Computed values

With HSE, we obtain for ScAgS2 (space group P3m1, #156) a bulk modulus of 71 GPa. Calculations on Fe4Pt3Pd2 (space group C2/m, #12) with SevenNet-l3i5 (machine-learned potential) (remark: doubtful: it relaxed to a cell whose proportions differ from the given one's by over 8%) yield a bulk modulus of 200 GPa. With r²SCAN, we obtain for Pd3Te3Se (space group Cm) a bulk modulus of 74 GPa. With MACE-MPA-0 (machine-learned potential), we obtain for ZrFe4Si2 (space group P4_2/mnm, #136) a bulk modulus of 165 GPa. Calculations on In6NP4As (space group R3) with PET-OMAD-S (machine-learned potential) yield a bulk modulus of 68 GPa. With r²SCAN, we obtain for Li2BeSi (space group Imm2, #44) a bulk modulus of 66 GPa. With PET-OMAD-S (machine-learned potential), we obtain for CaIrB (space group C2/m, #12) (remark: doubtful) a bulk modulus of 109 GPa. Calculations on InAlSe3 (space group R3m, #160) with rVV10 yield a bulk modulus of 36 GPa. With SevenNet-0 (machine-learned potential), we obtain for SrMgGa4 (space group P6/mmm) a bulk modulus of 37 GPa. Calculations on IrRh2Co5 (space group C2221) with PET-OMat-S (machine-learned potential) yield a bulk modulus of 96 GPa. With EAM (force field), we obtain for CoPd4Ni4 (space group I4/mmm, #139) a bulk modulus of 160 GPa. Calculations on Na2LaSbTe3S (space group Pm) with HSE yield a bulk modulus of 27 GPa.